compound & symmetry & system & theory & result \\
\hline
MnTi2O5 & P-1 & - & r2SCAN+U & bulk modulus 180 GPa \\
SrAc₂MoO₆ & P2₁/c & - & r2SCAN+U & volume 15.7 Å³/atom \\
DyCuZnSi₂ & I-4m2 & - & DFT-r2SCAN & resistivity at 300 K of a square wire 8 nm wide in r2SCAN 52.8 μΩ cm \\
Al₂Sb₃ & P3m1 & without spin polarization & r2SCAN+rVV10 & formation energy -0.14 eV/atom \\